Computed values

tetragonal ThGeTe (space group P4/nmm) by r²SCAN+rVV10 => crystallographic density Dx 8.79 g/cm^3, cohesive energy of the solid 5.42 eV/atom, D(EF) 0.18 per eV per atom [experiment: ThGeTe (tetragonal): density = 8.97 g/cm³ (powder, X-ray density)]
tetragonal EuLi2SiS4 (space group I-42m) by r2SCAN => crystallographic density Dx 3.34 g/cm^3, E_hull (compound itself excluded from the hull) -24 meV/atom, cohesive energy of the solid 4.28 eV/atom